Computed values

CrPdO$_2$ (space group #166) | r²SCAN+rVV10 | E$_{coh}$: 5.20 eV atom⁻¹
claudetite (As$_2$O$_3$) | r²SCAN+rVV10 | E$_{coh}$: 4.23 eV atom⁻¹; vs experiment: cohesive energy = 4.1007 eV per atom (claudetite, 0 K)
In$_2$Zn$_3$S$_6$ (space group #156) | r2SCAN meta-GGA | E$_{coh}$: 3.24 eV atom⁻¹
Ag4V2O7 (space group Pbca) | r²SCAN+rVV10 | E$_{coh}$: 4.76 eV atom⁻¹
CdCl$_2$ (space group #166), geometry optimized at the r²SCAN+rVV10 level | RPA | E$_{coh}$: 2.43 eV atom⁻¹; vs experiment: cohesive energy = 2.57 eV per atom (heats of formation)
C14 HfAl2 (space group P63/mmc), on the r2SCAN structure | RPA | E$_{coh}$: 4.70 eV atom⁻¹
CoB (space group #62) | r2SCAN meta-GGA | E$_{coh}$: 5.75 eV atom⁻¹
Sn$_2$Na$_3$ClF$_6$ (space group #167) | r²SCAN+rVV10 | E$_{coh}$: 4.02 eV atom⁻¹
Fe2SiO4 (space group Pnma) | r²SCAN+rVV10 | E$_{coh}$: 5.77 eV atom⁻¹
orthorhombic CrB | r²SCAN+rVV10 | E$_{coh}$: 5.46 eV atom⁻¹
triclinic WCuO$_4$ | r2SCAN meta-GGA | E$_{coh}$: 5.65 eV atom⁻¹
Cs$_5$P$_5$Se$_{12}$ (space group #81) | r2SCAN meta-GGA | E$_{coh}$: 3.05 eV atom⁻¹
cubic perovskite NbKO$_3$ | r2SCAN meta-GGA | E$_{coh}$: 5.93 eV atom⁻¹
PbTl$_4$Te$_3$ (space group #140) | r²SCAN+rVV10 | E$_{coh}$: 2.90 eV atom⁻¹
CdSb (space group #61) | r²SCAN+rVV10 | E$_{coh}$: 2.14 eV atom⁻¹
type-a CuKF$_3$ | r2SCAN meta-GGA | E$_{coh}$: 3.87 eV atom⁻¹
β-MnS (space group #216) | r²SCAN+rVV10 | E$_{coh}$: 4.37 eV atom⁻¹; vs experiment: MnS (Fm-3m): cohesive energy = 4.03 eV per atom
In$_3$Gd (space group #221) | r²SCAN+rVV10 | E$_{coh}$: 3.60 eV atom⁻¹
Al$_2$Fe$_3$Si$_4$ (space group #63) | r²SCAN+rVV10 | E$_{coh}$: 4.88 eV atom⁻¹
beta-PbO$_2$ | r²SCAN+rVV10 | E$_{coh}$: 3.96 eV atom⁻¹; vs experiment: cohesive energy = 970.7 kJ/mol (298.15 K, atomisation enthalpy at 298 K)
wolframite-type MnMoO4 (space group P2/c) | r²SCAN+rVV10 | E$_{coh}$: 5.68 eV atom⁻¹
Fe$_2$YbO$_4$ (space group #166) | r²SCAN+rVV10 | E$_{coh}$: 5.64 eV atom⁻¹
PtYSb (space group #216) | r2SCAN meta-GGA | E$_{coh}$: 5.47 eV atom⁻¹
Cu2ZnSnS4 (space group I-4) | r2SCAN meta-GGA | E$_{coh}$: 3.62 eV atom⁻¹
alpha-Bi2O3 (space group P21/c), on the r2SCAN structure | diffusion Monte Carlo | E$_{coh}$: 3.82 eV atom⁻¹; vs experiment: cohesive energy = 1735.6 kJ/mol (298.15 K, enthalpy of atomisation at 298 K)
full-Heusler SnZrNi$_2$ | r2SCAN meta-GGA | E$_{coh}$: 5.03 eV atom⁻¹
CrLiGe$_2$O$_6$ pyroxene | r2SCAN meta-GGA | E$_{coh}$: 5.04 eV atom⁻¹
NbCsB$_2$O$_6$ (space group #31) | r2SCAN meta-GGA | E$_{coh}$: 6.37 eV atom⁻¹
Al$_2$Be$_3$Si$_6$O$_{18}$ (space group #192) | r2SCAN meta-GGA | E$_{coh}$: 6.42 eV atom⁻¹
rock-salt NaF | r²SCAN+rVV10 | E$_{coh}$: 3.99 eV atom⁻¹; vs experiment: cohesive energy = 181.8 kcal/mol, or 3.942 eV per atom
Al$_3$Ni$_2$Ce (space group #191) | r2SCAN meta-GGA | E$_{coh}$: 4.62 eV atom⁻¹
MnRu$_2$Ge (space group #225), geometry optimized with r2SCAN | RPA | E$_{coh}$: 5.18 eV atom⁻¹